Simulation summary

crystal  symmetry  system  theory  average nearest-neighbor distance [angstrom]  separation of the film's two opposite outermost atomic planes [angstrom]  minimum nearest-neighbour distance [angstrom]
In4Ni4Ca3  I-43m  (001) surface, 7.7 Å thick film  DFT (r2SCAN)  2.663  7.146  2.414
CaMgGe  Pnma  (100) surface, 14.8 Å film  hybrid DFT (HSE06)  2.860  14.23  2.690